First-principles data

crystal, symmetry, case, functional, remark, result
Ir(111) with a quarter monolayer of O adsorbed at fcc hollows in a (2×2) pattern, -, "Co atom (bonded to 5 C and Co) of intact adsorbed dicobalt hexacarbonyl tert-butylacetylene, surface concentration Γ = 0.98 nm⁻²", RPBE ΔSCF on r²SCAN+rVV10 geometries, "its lab check passed, but had no case like this; its calibration, in a metal, may not carry over; at best metastable, as a reacted form is lower; less sure for a transition metal in a compound", "Co 2p3/2 BE (vs. EF, one-point calibration to experiment) 780.03 eV"
tetragonal (P42/nmc) Hf0.5Zr0.5O2, -, "clamped to the polar phase's (011) plane at -2% biaxial strain, in its own lowest orientation, one quasi-random Hf16Zr16O64 cell", DFT (PBEsol), not checked against measurements, calculated Eg 4.17 eV
rutile TiO2 with 1 Ti replaced by Al and 1 by Ta in a supercell of 8 formula units, -, "most stable arrangement found, (110)-oriented film, +2% in-plane biaxial strain, P1 symmetry, axes of the ideal rutile cell, a ≤ b, monodomain, clamped-cell response at 0 K", DFT (PBEsol), "the same calculation in r2SCAN+rVV10 missed its lab check; for one orientation of the dopants; seems to include a switch that may be irreversible; the cell is polar, so this may be a frozen ferroelectric's response; undoped rutile TiO2 comes out much too soft", through-thickness large-signal dielectric constant κ for a ±1 MV/cm field swing 179; out-of-plane induced polarization at 1 MV/cm (stiffer sense) 9.29 μC/cm²; volumetric energy storage density (ESD) at 1 MV/cm across the film thickness in the stiffer bias polarity 4.35 J/cm³
glassy InGaZnO4, -, "In atom (with a share of the trapped electrons; neighbours O at 2.10, 2.23, 2.25, 2.36 and 2.44 Å; nearest metal In at 2.79 Å; 5.1 Å from the defect) at interstitial H (charge -1; as a hydroxyl; nearest metals Zn at 2.4 Å, Ga at 2.5 Å, Ga at 2.5 Å, In at 2.7 Å and Zn at 3.2 Å)", HSE06 on r²SCAN geometries, "such values missed their lab check, which had only other elements; a learned potential made the glass; metals trap two of the electrons, and in HSE06 such forms are almost never as stable as charge +1; includes a lasting rearrangement of the glass", ¹¹⁵In nuclear quadrupole coupling constant (C_Q) -305 MHz; quadrupolar asymmetry 0.78
SiF2 adsorbed on bare RuAl(110), -, "coverage 1.00 per nm², intact", vdW-DF2, -, shortest bond from adsorbate Si to surface Ru 2.42 angstrom
Cl on O's site in amorphous In-Ga oxide (In:Ga = 1:2), -, "at an O site originally bonded to Ga at 1.84 Å, Ga at 1.88 Å, In at 2.17 Å", DD-PBE0, a learned potential made the glass; not checked against measurements; one site in one model, "reaction energy Er for occupying the vacant O site from ½Cl2 (charge state going from 0 to +1, electron chemical potential at the CBM, negative if downhill) -1.64 eV; reaction energy Er for occupying the vacant O site from ½Cl2 (charge state going from +2 to +1, electron chemical potential at the CBM, negative if downhill) -1.10 eV"
HCl adsorbed on bare W(110), -, "coverage 0.88 per nm², intact", vdW-DF2, "the same calculation in r2SCAN+rVV10 missed its lab check; at best metastable, as a reacted form is lower in r2SCAN+rVV10", "energy of adsorption, negative when adsorption is favorable -0.17 eV"
amorphous SiO2 slab with an areal density of 4.1 OH per nm², -, "etch step (*O)3Si(OH) + HF(g) + H2O(g) → (*O)3SiF + H2O(g) + H2O(g) (HF replacing OH, with H2O as the proton's relay), reactant-state bonds at one Si centre: r(Si–O) = 1.60/1.63/1.64/1.64 Å, cell area = 1.45 nm²", transition-state theory on HSE06-D3(BJ)//r²SCAN+rVV10, "r2SCAN+rVV10 missed its lab check on barriers; one patch of a glass that a learned potential made; one site of one small amorphous model; the products lie above the transition state; the surface is metastable, as it has a lower form", log10 of the first-order rate constant in s⁻¹ for reaction of the adsorbed reactant at 25 °C -3.3; log10 of the first-order rate constant in s⁻¹ for reaction of the adsorbed reactant at 250 °C 3.3; log10 of the first-order rate constant in s⁻¹ for reaction of the adsorbed reactant at 600 °C 6.9
"CHNH2 adsorbate on CoSi2(111), Si-terminated", -, -, rev-vdW-DF2, this method missed its lab check, "formation energy referenced to gas-phase CH4, NH3 and H2 1.21 eV"
reaction HfCl2(NH3)(g) + e⁻ → HfCl(NH3)⁺(g) + Cl⁻(g) + e⁻, -, -, ωB97M-V//ωB97X-D3(BJ), not checked against measurements; spin-contaminated, 0 K thermochemical threshold energy 7.17 eV
Sb-doped Rh(100) (one substitutional Sb in the topmost layer), -, -, RPBE on rescaled rev-vdW-DF2 geometries, the same calculation in rev-vdW-DF2 missed its lab check on pure metals, "Sb-on-Rh defect formation energy E_f (chemical potentials: gas-phase SbH3 − 3/2 H2 for Sb, elemental solid for Rh) -3.00 eV; segregation energy relative to the equivalent site 3.7 Å below the surface (negative if this site is favored) -1.68 eV"
Si, -, "Bi–H complex (Bi_Si–H_i), in the q = 0 charge state", DFT (r2SCAN), such values missed their lab check; one k-point can split like atoms by about 0.3 eV; the frozen core may make Si's shifts 10 to 20% too large, "Si 2p XPS binding energy shift from the pristine host (initial-state approximation, one atom 0.7 Å away from the defect center) -0.15 eV; initial-state EB(defective) − EB(pristine) for Si 2p, averaged over 3 atoms 2.4 Å from the defect center -0.12 eV; initial-state EB(defective) − EB(pristine) for Si 2p, averaged over 3 atoms 3.8 Å from the defect center -0.07 eV; initial-state EB(defective) − EB(pristine) for Si 2p, averaged over 3 atoms 4.1 Å from the defect center 0.11 eV; initial-state EB(defective) − EB(pristine) for Si 2p, averaged over 3 atoms 4.4 Å from the defect center -0.02 eV; Si 2p XPS binding energy shift from the pristine host (initial-state approximation, one atom 4.6 Å away from the defect center) 0.03 eV"
"amorphous MoO3 with an OH density of 4.1 nm⁻², as a model of native Mo oxide", -, "H2 adsorbed, A = 1.46 nm² per cell", transition-state theory on r²SCAN+rVV10, not checked against measurements; one patch of a glass that a learned potential made, log10 of the molecular desorption rate constant in s⁻¹ at 450 °C 13.1
"amorphous mixed oxide of indium, gallium and zinc in the atomic proportions 4:2:3", -, "Zn atom (bonded to 4 O; 3.75 Å from the defect) at interstitial H (charge -1; as H on metal; nearest metals Ga at 1.6 Å, Zn at 2.0 Å, In at 2.7 Å, Zn at 3.0 Å and Zn at 3.3 Å)", DFT (r2SCAN), such values missed their lab check; a learned potential made the glass; usually not the lowest form at this charge, ⁶⁷Zn quadrupole coupling C_Q (eQV_zz/h) 22.3 MHz; quadrupolar asymmetry 0.53
bulk SnF4, I4/mmm, etch reaction SnF4(s) + 2 Hhfac(g) → SnF2(hfac)2(g) + 2 HF(g), ωB97M-V//r²SCAN+rVV10, only r2SCAN+rVV10 has a lab check's verdict, "overall reaction energy, normalized per atom removed 1.17 eV"
acid hydrolysis of the Si–C bond in Si(OH)2F-CH2SiH3 (a cluster model of SiC or SiCO) by H3O⁺ in aqueous solution, -, "3 extra explicit H2O, [etchant] = 1 M, direct route, no adduct", LC-ωPBE-D3(BJ)/SMD//B3LYP-D4, "this method missed its lab check; no saddle was found, so a constrained structure stands in for it; probably too high, as the hydronium must stay beside the bond", "Gibbs energy of the second transition state relative to the separated reactants (Si-O forms, Si-C breaks and H transfer, 25 °C) 176.9 kJ/mol"
gaseous YH2(NH2), -, name: amidodihydridoyttrium, r²SCAN-D4//ωB97X-D3(BJ), not checked against measurements, vertical IE 8.57 eV; adiabatic ionization energy (AIE) including structural rearrangement of the cation 6.77 eV; vertical electron affinity (VEA) 0.48 eV; EA_adiab 0.69 eV; VDE of the anion 0.79 eV
Mo-for-Se substitution in a suspended 2H Janus MoSSe monolayer, -, -, r²SCAN+rVV10 + SOC, such values missed their lab check, "charge-state transition level (+/0) referenced to the VBM 0.32 eV; charge-state transition level (+/0) under the CBM 1.28 eV; Fermi-level position of the +1/0 charge-state transition, with the vacuum level as zero -5.50 eV; charge-state transition level (0/-) referenced to the VBM 1.27 eV; charge-state transition level (0/-) under the CBM 0.33 eV; Fermi-level position of the 0/-1 charge-state transition, with the vacuum level as zero -4.54 eV"
"indium zinc oxide (amorphous, 1 In per 3 Zn)", -, "O atom (bonded to 1 In and 3 Zn at 2.01 to 2.16 Å), pristine structure from quench run 1", DFT (r2SCAN), such values missed their lab check; a learned potential made the glass, nuclear quadrupole coupling constant C_Q of ¹⁷O 2.01 MHz; quadrupolar asymmetry 0.69
amorphous HfO2 with 6.7 OH per 100 Å² of surface, -, "reaction O-H* + Hf(OtBu)4 → O-Hf(OtBu)3* + tBuOH (Hf(OtBu)4 = tetrakis(tert-butoxo)hafnium) at a full inhibitor layer of aniline (bound by aniline + OH* → C6H6N* + H2O; 4.2 per nm²), less one molecule per cell,, 1.19 nm² slab cell, gas phase at 10 Pa", transition-state theory on r²SCAN+rVV10, "not checked against measurements; a surface atom is drawn up, over an unknown barrier; an unconfirmed saddle; crowded by its periodic images; one patch of a glass that a learned potential made; with estimated vibrations", "log10 of the net rate per site in s⁻¹ at 150 °C, ignoring competing reactions -11.4; log10 of the net rate per site in s⁻¹ at 250 °C, ignoring competing reactions -10.3; log10 of the net rate per site in s⁻¹ at 350 °C, ignoring competing reactions -9.6"
bixbyite In2O3, Ia-3, "In-vacancy-assisted migration of In-site Zr, path: the lowest for long-range travel, charge -2", hybrid DFT (HSE06), a rival form or path lies close; not checked against measurements, "minimum eigenvalue of ΔPij = Pij(saddle) − ⟨Pij(ground state)⟩, averaged over orientations, P being the elastic dipole tensor (positive for expansion) -12.0 eV; middle eigenvalue of ΔP = P_saddle − ⟨P_ground state⟩, with ⟨ ⟩ the average over orientations (positive for lattice expansion) 1.6 eV; highest principal value of the activation elastic dipole tensor (saddle point minus orientation-averaged ground state, positive for expansion) 4.7 eV"
"(Mg, V)-codoped w-AlN with Mg on 8.33% and V on 4.17% of cation sites", -, "fully relaxed, single Al42Mg4V2N48 SQS", DFT (r2SCAN), -, ε⊥(0) relative to c at fixed strain 8.47; static dielectric constant along c at fixed strain 10.12
gaseous SiH2I, -, name: iodosilyl radical, PBE0-D3(BJ)//ωB97X-D3(BJ), -, adiabatic IE 7.73 eV
bare Mo(110) surface, -, "reaction Mo(NMe2)4 → Mo(NMe2)3* + NMe2* (Mo(NMe2)4 = tetrakis(dimethylamido)molybdenum) at a full inhibitor layer of acetic acid (bound by AcOH → C2H3O* + O* + ½ H2; 3.9 per nm²), less one molecule per cell,, 1.54 nm² slab cell, gas phase at 10 Pa", transition-state theory on r²SCAN+rVV10, not checked against measurements; each molecule is taken to wait as the bound ion; with estimated vibrations, "decadic logarithm of the reverse reaction rate constant, k in s⁻¹, at 250 °C 6.1"